Simulation summary

a-In–Ga–Zn–O with cation ratio In:Ga:Zn = 1:4:1, Ga atom (bonded to 4 O at 1.85 to 1.86 Å), defect-free, quenched sample 6 by LAK on r²SCAN geometries (remark: such values missed their lab check; a learned potential made the glass) -> C_Q(⁷¹Ga) -10.9 MHz
amorphous oxide of In and Ga in the atomic ratio 1:2, Ga atom (bonded to 5 O; to 4 O without the defect; 3.19 Å from the defect) at an O vacancy holding two H (charge +2; as one H on metal and a hydroxyl; the missing O was bonded to 3 Ga; nearest metals Ga at 1.8 Å, Ga at 2.3 Å, Ga at 2.7 Å, Ga at 3.0 Å and Ga at 3.0 Å) by LAK on r²SCAN geometries (remark: such values missed their lab check; a learned potential made the glass) -> C_Q(⁷¹Ga) 18.8 MHz